Q: What does HSE06 ΔSCF on r2SCAN geometries give for an O atom (neighbours Ga at 1.87 Å (which has 4 O), In at 2.15 Å (5 O), In at 2.19 Å (5 O); 2.86 Å from the defect) at an O vacancy (charge 0; the missing O was bonded to 3 In; nearest metals In at 1.8 Å, In at 2.3 Å, In at 2.3 Å, Ga at 3.6 Å and Zn at 3.6 Å) in amorphous InGaZnO<sub>4</sub> with a low mass density of 5.53 g cm⁻³ (remark: not checked against measurements; a learned potential made the glass)?
A: The O 1s core-level shift (CLS) from the mean O binding energy in the pristine film is -0.51 eV.